First-principles data

1. Tl2PdCl6 in Fm-3m: r2SCAN+rVV10 energy offset between the first and second valence bands 0.00 eV
2. NaClO4 in Pnma: r²SCAN energy offset between the first and second valence bands 0.00 eV
3. LuCsGeSe3 in P21/m: r2SCAN+rVV10 energy offset between the first and second valence bands 0.37 eV
4. RaPbS2O8 in Pmc21: r²SCAN energy offset between the first and second valence bands 0.00 eV